Within r²SCAN+rVV10//rev-vdW-DF2, CH₃CCHC* on Ru(10-15) (remark: the same calculation in rev-vdW-DF2 missed its lab check) is found to have a formation energy relative to CH₄(g) and H₂(g) of 2.78 eV.
substitutional Cl at the O site in low-density amorphous InGaZnO₄ (ρ = 5.53 g/cm³) (relative to half a molecule each of Cl₂ and O₂, electron chemical potential at the CBM, O site with original nearest neighbours Ga at 1.81, 1.90 Å and In at 2.14 Å) was studied in HISS (remark: a learned potential made the glass; not checked against measurements; one site in one model; the ion has left its site, so it's more like an interstitial near a neutral vacancy), where its E_f (q = -1) equals 2.24 eV.
Within optB88-vdW//rev-vdW-DF2, Ir(C2H4)Cp adsorbed on Ir(211) (remark: the same calculation in rev-vdW-DF2 missed its lab check) is found to have a formation energy relative to Ir(s), CH₄(g) and H₂(g) of 5.05 eV.
Within r²SCAN+rVV10//rev-vdW-DF2, C2H5 adsorbed on Al-terminated RuAl(100) precovered with 9.3 Al per nm² (1.07 nm² cell) (remark: the same calculation in rev-vdW-DF2 missed its lab check on clean surfaces) is found to have a formation energy relative to CH₄(g) and H₂(g) of 0.88 eV and a shift in adsorption energy vs. the clean surface (positive if weaker) of -0.08 eV.